1. substitutional Ru on the N site (Ru_N) in freestanding monolayer h-BN: dielectric-dependent range-separated hybrid r²SCAN (remark: the conduction band edge is a weakly bound state; such values missed their lab check) (+1/0) CTL below the CBM 5.62 eV, (0/-1) CTL below the CBM 2.56 eV
2. oxygen interstitial (O_i) in a-In-Ga-Zn-O with In:Ga:Zn = 2:3:1, at a site where it rests at charge 0 as a peroxide ion, with O bonded to In at 2.11 Å, In at 2.17 Å, and O bonded to In at 2.12 Å, In at 2.12 Å: HSE06 (relaxed in HSE06) (remark: a learned potential made the glass; not checked against measurements, and a related check on crystals missed; one site in one model; includes a lasting rearrangement of the glass; a lower form of another sort isn't counted) (-1/-2) CTL below the CBM 1.66 eV, (-1/-2) CTL above the VBM 0.93 eV
3. O_i in a-In-Ga-O (In:Ga = 1:1), at a site where it rests at charge 0 as a peroxide ion, with O bonded to Ga at 1.91 Å, In at 2.38 Å, and O bonded to In at 2.12 Å, In at 2.13 Å: HSE06 (remark: a learned potential made the glass; not checked against measurements, and a related check on crystals missed; the RPA puts such levels lower in energy; one site in one model) (0/-2) CTL below the CBM 0.70 eV
4. substitutional nitrogen impurity (N_O) in an amorphous oxide of Ga and Zn in the atomic ratio 1:1, at an O site originally bonded to Ga at 1.85 Å, Ga at 1.89 Å, Zn at 1.97 Å: r²SCAN (remark: a learned potential made the glass; not checked against measurements, and a related check on crystals missed; the RPA puts such levels lower in energy; one site in one model; includes a lasting rearrangement of the glass) (+1/-1) CTL below the CBM 1.43 eV
5. baddeleyite (ZrO₂), Ti substituting for Zr (TiZr): HSE06 (remark: less sure for a partly filled d or f shell; a charge may not be stable; the host's gap may be too narrow; this method missed its lab check) (-1/-2) CTL below the CBM 0.14 eV
6. V_O defect in amorphous In-Hf oxide, In/Hf = 5/1, mean over sites: HISS (remark: a learned potential made the glass; not checked against measurements; leaves out sites that trap nothing, so probably too deep for the whole film; some of its traps are shallow in r2SCAN, and may ionise in a larger cell) (+2/0) CTL below the CBM -0.16 eV, +2/0 defect level depth below the conduction band edge (positive = below EC), after any hop to a lower-energy site in each charge state -0.33 eV, EC − ε(+2/0), both charge states at one site 0.27 eV
7. V_O defect in amorphous Ga-Zn oxide, Ga/Zn = 1/5, 150-atom sample no. 6: HSE06 (remark: a learned potential made the glass; not checked against measurements; the RPA puts such levels lower in energy) EC − ε(+2/0) with each charge state at its lowest-energy site -0.23 eV
8. oxygen interstitial (O_i) in a-In-Ga-Zn-O with In:Ga:Zn = 3:1:1, at a site where it rests at charge 0 as a peroxide ion, with O bonded to Zn at 2.00 Å, In at 2.19 Å, In at 2.21 Å, and O bonded to In at 2.33 Å, In at 2.42 Å, Zn at 2.50 Å, In at 2.55 Å: r²SCAN (remark: a learned potential made the glass; not checked against measurements, and a related check on crystals missed; a single hole may be bound too weakly; one site in one model; includes a lasting rearrangement of the glass) (-1/-2) CTL below the CBM 0.52 eV, (-1/-2) CTL above the VBM 0.54 eV
9. F on O's site in amorphous InGaZnO4 (cooled at 270 K/ps), at an O site originally bonded to Ga at 1.88 Å, In at 2.18 Å, Ga at 2.22 Å, In at 2.30 Å: HSE06 (remark: a learned potential made the glass; not checked against measurements; one site in one model; may include the glass's own relaxation; includes a lasting rearrangement of the glass) (+1/-1) CTL below the CBM -0.03 eV
10. O_i in a-In-Ga-O (In:Ga = 3:1), at a site where it rests at charge 0 as a peroxide ion, with O bonded to In at 2.09 Å, In at 2.23 Å, and O bonded to In at 2.20 Å, In at 2.22 Å: HSE06 (relaxed in HSE06) (remark: a learned potential made the glass; not checked against measurements, and a related check on crystals missed; the RPA puts such levels lower in energy; one site in one model) (0/-2) CTL below the CBM 0.60 eV
11. 2H-MoS2 (P63/mmc), interstitial Zn: DD-RSH-CAM (remark: a lower state may be missing; this method missed its lab check) (+1/0) CTL below the CBM 0.50 eV
12. interstitial H in amorphous In-Si oxide (In:Si = 5:1), 155-atom sample no. 1: r²SCAN (remark: a learned potential made the glass; not checked against measurements; the RPA puts such levels lower in energy; the trap may ionise in a larger cell) EC − ε(+1/-1) with each charge state at its lowest-energy site -0.82 eV
13. oxygen interstitial (O_i) in a-In-Ga-Zn-O with In:Ga:Zn = 2:1:2, at a site where it rests at charge 0 as a peroxide ion, with O bonded to Zn at 1.94 Å, Zn at 1.95 Å, and O bonded to Ga at 1.90 Å, Zn at 2.10 Å: HISS (remark: a learned potential made the glass; not checked against measurements, and a related check on crystals missed; a single hole may be bound too weakly; one site in one model; includes a lasting rearrangement of the glass; a lower form of another sort isn't counted) (0/-1) CTL below the CBM 0.56 eV